We ran RPBE on rescaled rev-vdW-DF2 geometries on N penetration into Ti(0001) (N areal density 1.9 nm⁻², from the energetically preferred site in the top 2.15 Å to that 2.15–4.3 Å below the surface) (remark: the same calculation in rev-vdW-DF2 missed its lab check; magnetic, but relaxed without spin) and found that its overall energy barrier without zero-point correction is 1.75 eV.